Simulation summary

| formula | space group | functional | energy of formation [eV per atom] |
|---|---|---|---|
| TlCuHfSe3 | Cmcm | r2SCAN meta-GGA | -1.00 |
| CaCu3Al2 | Cmmm | r2SCAN meta-GGA | -0.30 |
| Rb2MgSnSe4 | I-42m | r2SCAN+rVV10 | -1.18 |
| Zr3SiC2 | P63/mmc | r2SCAN meta-GGA | -0.92 |
| Sr3CaMn2Ti2O12 | Cmm2 | r2SCAN+U | -2.98 |
| CaScZn2 | P4/mmm | r2SCAN meta-GGA | -0.32 |
| Ag2Au8In | C2/m | r2SCAN meta-GGA | -0.06 |
| HfZn2Ga2 | Cmcm | r2SCAN meta-GGA | -0.30 |
| C5H9N9 | P21/m | r2SCAN+rVV10 | 0.07 |
| LaAuZn2 | Amm2 | r2SCAN meta-GGA | -0.53 |
| CsYPuI6 | P312 | r2SCAN+rVV10 | -1.55 |
| GdNiB5O10 | P21/c | r2SCAN+U | -2.74 |
| LaSc2Pt4Al | R-3m | r2SCAN meta-GGA | -1.23 |
| Sr2Cu3AuGe4 | P-4m2 | r2SCAN meta-GGA | -0.39 |
| HfNb2Se6 | C2/m | r2SCAN+rVV10 | -1.14 |
| RhPd3Si4 | Pm | r2SCAN meta-GGA | -0.61 |
| BaAlSi | Pnma | r2SCAN meta-GGA | -0.44 |
| SnNb2Te4 | P21/c | r2SCAN+rVV10 | -0.52 |
| MgGaIO6 | P-31c | r2SCAN meta-GGA | -1.43 |
| MnV4O12 | P1 | r2SCAN+U | -2.15 |
| Tl2SnGeBr6 | P21/c | r2SCAN+rVV10 | -0.80 |
| Mg4IrPt2 | R-3m | r2SCAN meta-GGA | -0.62 |
| Fr2NaCoH6 | P-3m1 | r2SCAN meta-GGA | -0.27 |
| Ti13O22 | P-1 | r2SCAN+U | -3.19 |